According to PBEsol, In2B2AsSb3 (space group Pmm2) has a density of states within about 0.2 eV of the Fermi level of 0.177 states/eV per atom.
According to LAK, Rh3Si2 (space group P-3m1) has a density of states within about 0.2 eV of the Fermi level of 0.244 states/eV per atom.
According to LDA, TiSTe (space group P-6m2) has a density of states within about 0.2 eV of the Fermi level of 0.827 states/eV per atom and a largest spin moment on one atom of 0.000 μB.
According to r²SCAN, NbP (space group P-6m2) has a density of states within about 0.2 eV of the Fermi level of 0.218 states/eV per atom.